Calculated properties

At the PBE level, IrSn in C2/m shows a net magnetic moment of 0.00 μB/atom.
According to PBE, NdMo2SiC in #63 (remark: 4f moments left out) has a net magnetic moment of 0.00 μB/atom.
According to r2SCAN+U, CaCo3O6 in #174 has a net magnetic moment of 0.00 μB/atom.
According to r2SCAN, NiTi5N3 in #123 has a net magnetic moment of 0.27 μB/atom.
At the r2SCAN+U level, NaMnB2O5 in #1 shows a net magnetic moment of 0.44 μB/atom.
At the r2SCAN+U level, Cs2KCeI6 in Fm-3m (remark: the magnetic order is undecided) shows a net magnetic moment of 0.10 μB/atom.
According to r2SCAN, Ca3La3CoBi2 in #189 has a net magnetic moment of 0.11 μB/atom.
At the r2SCAN level, NiPt3S4 in #84 shows a net magnetic moment of 0.00 μB/atom.
According to r2SCAN, LaFeSnH in #129 has a net magnetic moment of 0.00 μB/atom.
At the PBE level, MnVOF4 in #9 shows a net magnetic moment of 0.00 μB/atom.
At the PBE level, K3Au3Sb2 in #166 shows a net magnetic moment of 0.00 μB/atom.
According to r2SCAN, SrMg2P2 in I4/mmm has a net magnetic moment of 0.00 μB/atom.